Calculated properties

hybrid DFT (HSE06) gives a Si dangling bond (backed by three Si, a centre of the Pb family) with Sb in place of the Si near the interface of SiO₂ on biaxially strained Si₀.₇₅Ge₀.₂₅(110) (in-plane lattice constant of Si) (Si₀.₇₅Ge₀.₂₅ side of interface 2, d = 0.8 Å) (remark: one site in one model; shallow levels aren't counted) a stable charge across the gap of Si0.75Ge0.25 of 0.00 e.